Computed values

When HgCd2O3 [R-3m] is calculated with HSE06 hybrid DFT, the calculated VBM–CBM gap is 1.32 eV.
When triclinic Ni₂PdSe₄ [#2] is calculated with r2SCAN meta-GGA, the 24 component of the elastic stiffness tensor in Voigt notation is -10.5 GPa, the 25 component of the elastic stiffness tensor in Voigt notation is -4.7 GPa, the 26 component of the elastic stiffness tensor in Voigt notation is -16.5 GPa, the 34 component of the elastic stiffness tensor in Voigt notation is 0.8 GPa, the 35 component of the elastic stiffness tensor in Voigt notation is 13.6 GPa and the 36 component of the elastic stiffness tensor in Voigt notation is -2.0 GPa.